Simulation summary

Calculations on the band of the skeletal bend at CH bonded to two C (the lower in wavenumber of 2 such; one mode per cell) at the reacting site after the step O-H* + SiPh(OMe)3 → O-SiPh(OMe)2* + MeOH on SiO₂(101) (α-cristobalite, 4.9 single silanols/nm²) (lateral cell size 1.6 nm²) with rev-vdW-DF2 (remark: not checked against measurements; the product may have lower forms) yield an integrated IR absorption intensity per cell, polarised along the surface normal of 0.4 km/mol.